Calculated properties

Q: What does r²SCAN give for a (0001)-oriented surface of zirconium tin nitride (Zr5Sn3N) in P63/mcm (outermost layer a half-occupied layer of Zr2N, subsurface Zr3Sn3)?
A: The mean in-plane tensile surface stress is 1.6 N/m.

Q: What does r2SCAN with HSE06 band edges give for the Li_Sr defect in Sr2CuO2Br in R-3m (in the growth that favours it most)?
A: The formation energy (EF = Eg/2) is 0.80 eV.

Q: What does r²SCAN give for the (100) surface of La6Ti3O5Se9 in C2/m (ending in LaSe2 over La)?
A: The E_vac − EF is 2.2 eV.

Q: What does r2SCAN+rVV10 give for a configurationally random alloy of Ag0.125Cu0.875AlTe2 in I-42d?
A: The volume per atom is 27 Å³/atom.

Q: What does r2SCAN with HSE06 band edges give for the Li_Zn defect in BaZn2Si2O7 in Cmcm (remark: further charges may be stable)?
A: The (0/−) CTL above the VBM is 1.45 eV and the (0/−) CTL below the CBM is 3.82 eV.

Q: What does r²SCAN give for a dilute Mn impurity in Ti-Ag compound Ti2Ag in I4/mmm (remark: it replaces Ag; with a chemical potential of -0.13 eV for the replaced atom)?
A: The heat of solution ΔH_sol from the pure element is 0.31 eV.

Q: What does PBE0 give for Ca on Hf's site next to Si on Hf's site in monoclinic HfO2 in P21/c (remark: some electrons of Ca_Hf–Si_Hf(-3) may be the host's own; some electrons of Ca_Hf–Si_Hf(-4) may be the host's own; Ca_Hf–Si_Hf(-4) may not be converged)?
A: The (3−/4−) CTL above the VBM is 5.95 eV.

Task: estimate the HSE06 result for HfTeSe in P3m1.
Answer: calculated bandgap in the monolayer limit 0.46 eV

Task: estimate the r²SCAN result for a (10-10)-oriented surface of calcium copper antimonide (CaCuSb) in P63/mmc (outermost layer Cu (out of CuSb), subsurface Sb (out of CuSb) and 2 Ca).
Answer: mean in-plane tensile surface stress -0.3 N/m

Task: estimate the r2SCAN with HSE06 band edges result for Ni on Dy's site in DyPS4 in I41/acd (site 8a at 0 0.25 0.38).
Answer: PL FWHM (300 K, electron capture, initial charge 0) 0.48 eV

Task: estimate the r2SCAN with HSE06 band edges result for Ag vacancy in BaAg2O2 in I41/amd.
Answer: (0/−) CTL above the VBM 0.47 eV and (0/−) CTL below the CBM 2.59 eV

Q: What does r2SCAN with HSE06 band edges give for the In_Zn defect in wurtzite ZnSe (in the growth that favours it most) (remark: further charges may be stable)?
A: The energy of formation for net charge +1 with the electron chemical potential at the VBM is -1.06 eV and the energy of formation for net charge -1 with the electron chemical potential at the VBM is 3.94 eV.

Task: estimate the r2SCAN+U result for the V_O⁰ defect in Fe2(SeO3)3 in P63/m (site 12i at 0.18 0.76 0.57, O-rich).
Answer: E_f 2.5 eV

Task: estimate the r²SCAN result for a (0001)-oriented surface of La-Pd-Cu compound LaPdCu in P-6m2 (outermost layer a half-occupied layer of La, subsurface PdCu).
Answer: mean in-plane tensile surface stress 0.6 N/m

Task: estimate the r2SCAN+rVV10 with HSE06 band edges result for the N_Te defect in barium yttrium telluride (BaY2Te4) in Pnma (site 4c at 0.09 0.25 0.58).
Answer: (0/−) CTL above the VBM 0.03 eV and (0/−) CTL below the CBM 1.38 eV

Q: What does HSE06 give for the V_O–C_Si complex in quartz (SiO2) in P3221?
A: The Eb (C_Si⁰ + V_O⁻ -> (C_Si-V_O)⁻, positive if bound) is 1.70 eV.